DFT results

* amorphous SiO2 with 4.1 OH per nm², etch step (*O)2SiF2 + CH3F(g) → (*O)SiF3 + *OCH3 (CH3F breaking the Si-O back bond; once the site has reacted with 1 HF), at the Si that starts bonded to F at 1.57, F at 1.58, O at 1.60 and O at 1.61 Å, whose 1.61 Å bond breaks, 1.45 nm² cell: transition-state theory on HSE06-D3(BJ)//r2SCAN+rVV10 with a CCSD(T) cluster correction (remark: r2SCAN+rVV10 missed its lab check on barriers; one patch of a glass that a learned potential made; one site of one small amorphous model; the surface is metastable, as it has a lower form) log10 of the rate of crossing the barrier in s⁻¹ (from the gas at 1 Torr, per free site, 25 °C) -36.6, log10 of the rate of crossing the barrier in s⁻¹ (from the gas at 1 Torr, per free site, 250 °C) -20.2, log10 of the rate of crossing the barrier in s⁻¹ (from the gas at 1 Torr, per free site, 600 °C) -11.2, log10 of the rate constant of crossing the barrier in s⁻¹ (from the adsorbed state, 25 °C) -31.8, log10 of the rate constant of crossing the barrier in s⁻¹ (from the adsorbed state, 250 °C) -13.3, log10 of the rate constant of crossing the barrier in s⁻¹ (from the adsorbed state, 600 °C) -3.4
* Si(111), with one H on each top Si atom, etch step (*Si)3SiH + H2O(g) → (*Si)2SiH(OH) + *SiH (H2O breaking the Si-Si back bond), 1.15 nm² cell: transition-state theory on ωB97M-V//r2SCAN+rVV10 with a CCSD(T) cluster correction (remark: r2SCAN+rVV10 missed its lab check on barriers) log10 of the rate of crossing the barrier in s⁻¹ (from the gas at 1 Torr, per free site, 25 °C) -29.3, log10 of the rate of crossing the barrier in s⁻¹ (from the gas at 1 Torr, per free site, 250 °C) -15.7, log10 of the rate of crossing the barrier in s⁻¹ (from the gas at 1 Torr, per free site, 600 °C) -8.3
* Si(001)-(2×1) with SB steps having rebonded edges and H passivation away from the reaction site, reaction SiH3CH3(g) → SiH2CH3* + H* (dissociative adsorption) at two neighbouring rebonded atoms at a step's foot (bare Ge and bare Ge), lateral cell area of 4.73 nm²: transition-state theory on rev-vdW-DF2//r2SCAN+rVV10 (remark: r2SCAN+rVV10 missed its lab check on barriers) log10 of the rate of crossing the barrier in s⁻¹ (from the gas at 1 Torr, per free site, 400 °C) 4.4, log10 of the rate of crossing the barrier in s⁻¹ (from the gas at 1 Torr, per free site, 600 °C) 3.9, log10 of the rate of crossing the barrier in s⁻¹ (from the gas at 1 Torr, per free site, 800 °C) 3.7, log10 of the rate of crossing the barrier in s⁻¹ (from the gas at 1 Torr, per free site, 1000 °C) 3.5, log10 of the rate constant of crossing the barrier in s⁻¹ (from the adsorbed state, 400 °C) 10.6, log10 of the rate constant of crossing the barrier in s⁻¹ (from the adsorbed state, 600 °C) 11.0